DFT results

r²SCAN gives the half-Heusler ZrRuTe (1 0 0) surface a surface energy of 1.6 J/m². r²SCAN gives triclinic Sr2Zr7O16 (space group P-1, no. 2) a density of 5.60 g/cm³ and a cohesive energy of 7.18 eV/atom. r²SCAN predicts that the monoclinic FePtSb6 (0 1 0) surface (space group C2/m, no. 12) (NSP calculation) has a work function of 4.6 eV. HSE gives rhombohedral ordered Ga0.5Al0.5BO3 (space group R-3, no. 148) a computed band gap of 7.1 eV. HSE gives cubic Zn4P6N12S (space group I-43m, no. 217) a computed least direct gap of 5.99 eV. r²SCAN gives Hf2ZrInB4 (space group P3m1) a net moment of 0.0 μB per atom. r²SCAN predicts that HfCo5 (space group F-43m) has a largest atomic moment of 1.92 μB, a magnetisation of 1.21 T, a size of the spin polarisation at Fermi level of 54 % and a lead of parallel spins over the best other order of 112 meV per magnetic atom. r2SCAN+D4 gives Y3C2Cl2 (space group R-3m) a shear modulus of 27 GPa and a Young's modulus of 69 GPa. r²SCAN predicts that rhombohedral Bi2O3 (space group R-3c, no. 167) has an electronic permittivity by r2SCAN of 6.20. r2SCAN+U gives rhombohedral Gd7Mo7O30 (space group R-3, no. 148) a bulk modulus of 146 GPa. r²SCAN gives rhombohedral CuMgS2 (space group R3m, no. 160) an energy of formation of -0.9 eV per atom. r²SCAN predicts that hexagonal ThIrSb (space group P-62m, no. 189) has an energy of formation of -0.9 eV per atom. Boltzmann equation in r2SCAN predicts that tetragonal ZnBeO2 (space group I-42d, no. 122) (temperature: 300) has a mean lattice thermal conductivity at 300 K by the Boltzmann equation in r2SCAN of 26.70 W/(m K), a lattice thermal conductivity in its worst direction at 300 K by the Boltzmann equation in r2SCAN of 23.43 W/(m K), a ratio of the best direction's lattice thermal conductivity to the worst's at 300 K by the Boltzmann equation in r2SCAN of 1.21, a mean width of the phonons, as a share of their frequency, at 300 K by the Boltzmann equation in r2SCAN of 0.90 % and a share of the lattice thermal conductivity that is tunnelling between modes at 300 K by the Boltzmann equation in r2SCAN of 1.14 %. r2SCAN+D4 gives monoclinic As2O3 (space group P2_1, no. 4) a static permittivity of 7. Experimentally, As2O3 (senarmontite type, Fd-3m) has a static permittivity of 3.3. r²SCAN gives MgCrRhS4 (space group Imma) a largest atomic moment of 2.75 μB, a magnetisation of 0.00 T and a lead of parallel spins over the best other order of -9 meV per magnetic atom. r²SCAN predicts that tetragonal Fe2CoRh (space group P4/mmm, no. 123) has a shear modulus of 91 GPa and a Young's modulus of 237 GPa. r2SCAN+U predicts that orthorhombic KVTeO6 (space group Ima2, no. 46) has a bulk modulus of 74 GPa. r²SCAN gives trigonal CaSc2Hf3Co4Bi4Te2 (space group P3m1, no. 156) a bulk modulus of 88 GPa. r²SCAN gives MnFeNi2B4 (space group Imm2) a density of 6.98 g/cm³, an energy above competing phases of 9 meV/atom, a cohesive energy of 5.56 eV/atom and a states at Fermi level of 0.33 per eV per atom. Boltzmann transport with scattering in proportion to the density of states (r2SCAN's bands fitted to HSE06's, with spin-orbit coupling) predicts that rhombohedral Ca7Sn2Bi2 (space group R-3m, no. 166) (temperature: 900, bands: hse06, doping: 19) has a Seebeck coefficient with 10¹⁹ electrons per cm³ at 900 K, with scattering in proportion to the density of states of -431 μV/K and a Seebeck coefficient with 10¹⁹ holes per cm³ at 900 K, with scattering in proportion to the density of states of 411 μV/K. r²SCAN predicts that Cs4GaAlBi4 (space group Pnma) (temperature: 300) has a lattice thermal conductivity along c at 300 K by the Boltzmann equation in r2SCAN of 0.19 W/(m K). r²SCAN gives orthorhombic Zr3BN (space group Cmcm, no. 63) a volume of 15 Å³ per atom. r²SCAN predicts that the tetragonal MnCr2O6 (0 0 1) surface (space group P4_2/mnm, no. 136) has a surface energy of 1.3 J/m². r²SCAN gives hexagonal WSi2N4 (space group P6_3/mmc, no. 194) a density of 6.69 g/cm³, an energy above competing phases of 26 meV/atom and a cohesive energy of 6.29 eV/atom.